First-principles data

compound & system & functional & remark & C_Q (e²qQ/h) of ¹⁷O [MHz] & η$_Q$ \\
\hline
a-InGaZnO$_4$ at a low density of 4.75 g/cm³ & O atom (bonded to 1 In, 1 Ga and 1 Zn; 3.27 Å from the defect) at an O vacancy holding one H (charge -1; as H on metal; the missing O was bonded to 1 Ga and 3 Zn; nearest metals Ga at 1.7 Å, Zn at 1.8 Å, Zn at 2.1 Å, Ga at 3.7 Å and In at 3.7 Å) & r2SCAN & such values missed their lab check; a learned potential made the glass; it may ionize in a larger cell; metals trap two of the electrons, and in HSE06 such forms are almost never as stable as charge +1 & -3.28 & 0.89 \\